Simulation summary

At the DFT (PBEsol) level, tetragonal Co2Mn4SiGe (space group P-4m2) shows a density of states within about 0.4 eV of the Fermi energy of 0.746 states/eV per atom, a spin polarization around the Fermi energy of 66.07 % and a maximum local spin moment of 2.677 μB.
According to HSE06 hybrid DFT, a neutral Pt-on-Y antisite (Pt(Y)) in tetragonal AlPt3Y2Si4 (space group P-4m2) (simulation box of 30 atoms) has a density of states within about 0.4 eV of the Fermi energy of 0.253 states/eV per atom.
At the r2SCAN meta-GGA level, monoclinic Au5Fe (space group C2/m) shows a density of states within about 0.4 eV of the Fermi energy of 0.466 states/eV per atom, a spin polarization around the Fermi energy of -42.24 % and a maximum local spin moment of 3.262 μB.
At the BEEF-vdW level, Ag8Al3Ga3 (space group Pm) shows a density of states within about 0.4 eV of the Fermi energy of 0.290 states/eV per atom.
According to vdW-DF-C09, a Ge substitutional on In (Ge(In)) (14-fold site) in tetragonal In3Y2La (space group P4/mmm) (1-in-12 replacement) has a density of states within about 0.4 eV of the Fermi energy of 0.711 states/eV per atom.
At the DFT (PBEsol) level, tetragonal CuPd9Zr2 (space group P4/mmm) shows a density of states within about 0.4 eV of the Fermi energy of 0.641 states/eV per atom.
According to DFT-LDA, tetragonal AlZnCu2Te4 (space group I-42m) has a density of states within about 0.4 eV of the Fermi energy of 0.452 states/eV per atom.
At the HSE06 hybrid DFT level, tetragonal Pt3Se4 (space group I41/amd) shows a density of states within about 0.4 eV of the Fermi energy of 0.197 states/eV per atom.
At the DFT (PBEsol) level, a Sb substitutional on Ru (Sb(Ru)) in tetragonal Al3Ru2 (space group I4/mmm) (1-in-10 replacement) (remark: doubtful: the average over energy may be far from the value at the Fermi level itself, and can even change the other way) shows a density of states within about 0.4 eV of the Fermi energy of 0.300 states/eV per atom.
According to DFT (PBEsol), a Sn substitutional on Si (Sn(Si)) in tetragonal RhScLaSi2 (space group I-4m2) (1-in-10 replacement) has a density of states within about 0.4 eV of the Fermi energy of 0.424 states/eV per atom.
According to optB88-vdW, hexagonal InPd2Sb (space group P-6m2) has a density of states within about 0.4 eV of the Fermi energy of 0.490 states/eV per atom.
According to HSE06 hybrid DFT, a Hg substitutional on In (Hg(In)) in trigonal InPdHf (space group P31m) (1-in-9 replacement) has a density of states within about 0.4 eV of the Fermi energy of 0.297 states/eV per atom.